Simulation summary

Task: estimate the HSE06 result for a C interstitial in α-quartz SiO2 (charge +1, spin 1/2, about C1 symmetry, nucleus: O with 2 Si at 1.58 to 1.63 Å, 3.57 Å from the atom with the most spin) (remark: a lower, rearranged state exists).
Answer: ¹⁷O principal hyperfine coupling constant (smallest in magnitude) -3.07 MHz, intermediate-magnitude principal value of the ¹⁷O hyperfine tensor -3.22 MHz, largest-magnitude principal value of the ¹⁷O hyperfine tensor -17.6 MHz and A_iso^core(¹⁷O) 3.68 MHz

Q: What does HSE06 give for a complex of a H interstitial and F incorporated on the O sublattice in monoclinic HfO2 (P21/c, no. 14) (charge -1, spin 1/2, on the O site with 3 Hf at a mean 2.08 Å, about C1 symmetry, nucleus: O with 3 Hf at 2.01 to 2.11 Å, 3.53 Å from the atom with the most spin) (remark: this charge is never the stable one)?
A: The ¹⁷O principal hyperfine coupling constant (smallest in magnitude) is -2.94 MHz, the intermediate-magnitude principal value of the ¹⁷O hyperfine tensor is -3.13 MHz, the largest-magnitude principal value of the ¹⁷O hyperfine tensor is -14.0 MHz and the A_iso^core(¹⁷O) is 2.33 MHz.